First-principles data

Compound & Space group & Case & Method & Remark & Result \\
\hline
RhNi$_3$Zn$_4$ & #123 & - & PET-OMat-S (machine-learned potential) & - & lowest zone-center optical phonon frequency (negative if imaginary) 65.46 1/cm \\
PdAgO$_2$ & #47 & -1% biaxial strain parallel to (001) & MACE-MPA-0 (machine-learned potential) & - & strain energy E$_s$ 1.171 meV/atom; mean in-plane stress σ$_∥$ (positive = tensile) -1.317 GPa \\
HfNb$_2$O$_7$ & #205 & under 2 GPa & r2SCAN meta-GGA & without LO-TO splitting & highest phonon wavenumber at q = 0 (without LO–TO splitting) 1012 1/cm \\
Ba$_2$HgO$_2$Br$_2$ & #12 & uniaxial [001] strain of +1.2% & DSH & - & calculated min. direct gap 6.448 eV \\
Cd$_2$Zn$_3$S$_4$Te & #160 & - & DFT (PBEsol) & - & G$_{VRH}$ 19.12 GPa; Hill-averaged Young's modulus 52.00 GPa; stiffness matrix element C11 89.31 GPa; stiffness matrix element C12 47.12 GPa; stiffness matrix element C13 41.41 GPa; stiffness matrix element C33 121.1 GPa \\
Mo$_2$Ir & #139 & - & DFT-LDA & - & mean atomic volume 14.8 Å3/atom \\
RbCdInI$_6$ & #149 & - & DFT-LDA & doubtful: it includes the strain energy of another functional's geometry & formation enthalpy -1.03 eV/atom \\
Zr$_3$Ni & #123 & - & DFT (PBEsol) & - & product of resistivity and electron mean free path, averaged over directions 11.95 10⁻¹⁶ Ω m²; ab-plane ρ × λ 11.82 10⁻¹⁶ Ω m²; ρλ figure of merit for c-axis transport 12.22 10⁻¹⁶ Ω m²; Poisson's ratio (Voigt–Reuss–Hill average) 0.328; longitudinal sound velocity v$_l$ (polycrystalline) 4.999 km s⁻¹; polycrystalline transverse sound velocity 2.532 km s⁻¹ \\